| formula | symmetry | functional | magnetic moment [μB per atom] |
|---|---|---|---|
| tetragonal Co$_{2}$Si$_{3}$ | P-4c2, #116 | DFT (r2SCAN) | 0.20 |
| rhombohedral CdLiF$_{3}$ | R3c, #161 | r2SCAN+D4 | 0.00 |
| tetragonal ZnRb$_{3}$H$_{5}$ | I4/mcm, #140 | DFT (r2SCAN) | 0.00 |
| Gd2Ir5SnB2 | P4/mbm | DFT (r2SCAN) | 1.40 |